Computed values

compound, symmetry, functional, refractive index n_a at 589 nm, refractive index for 589 nm light polarised parallel to the b-axis, index of refraction for c-polarized light (589 nm)
Nb2PS10, P21212, r2SCAN+rVV10 shifted to the HSE06 gap, 2.80, 2.46, 2.46